Computed values

Calculations on a (001) thin film of VMo₁₁ (slab thickness ca. 13 Å, Miller indices {110} referred to the underlying cubic lattice) with DFT (PBEsol) yield a work function of 4.65 eV.
Calculations on a sheet of HfZrSnSe6 (R3) (2 layers) with rVV10 yield an ionization potential of 5.92 eV.
Calculations on neutral interstitial oxygen (Oᵢ) in beryllia (P6₃/m, No. 176) (36-atom host supercell) with r2SCAN meta-GGA yield a largest displacement of a host atom of 0.800 angstrom.
With HSE06 hybrid DFT, we obtain for neutral carbon at an interstitial site (Cᵢ) in NbMo₈ (I4/mmm, No. 139) (27-atom host supercell) a near-Fermi-level density of states (DOS, window half-width ≈ 0.4 eV) of 0.467 states/eV per atom.